Simulation summary

Within r2SCAN, Ti-adsorbed hcp Ru(0001) surface with one Ti adatom per surface cell (surface cell area 101 Å²) is found to have a mean Ru–Ti bond distance across the interface between added atoms and substrate of 2.37 Å.